Calculated properties

[r2SCAN] TiY2Si2 (P4/mbm, no. 127): average QTAIM charge of Y = 1.52 e, average QTAIM charge of Ti = 0.53 e, average QTAIM charge of Si = -1.79 e